First-principles data

| crystal | symmetry | system | method | formation energy from the elements [eV/atom] | experimental value |
|---|---|---|---|---|---|
| Rb4TlSbCl12 | I41/amd | no spin | r2SCAN+rVV10 | -1.62 | - |
| MgNb15N20 | Cm | no spin | DFT (r2SCAN) | -1.22 | - |
| Bi8VSb7O32 | P-1 | - | DFT (r2SCAN) | -1.56 | - |
| CuGa5Se8 | C2 | - | DFT (r2SCAN) | -0.67 | - |
| SiO2 | Pm-3m | - | r2SCAN0 | -3.08 | SiO2 (phase not stated): formation enthalpy -911 kJ/mol (298 K, crystalline) |
| TiSnSe3 | Pnma | - | HSE06+D3 | -0.94 | - |
| RbScO2 | R-3m | - | DFT (r2SCAN) | -2.93 | - |
| ScPdSn | P-62c | - | DFT (r2SCAN) | -0.88 | - |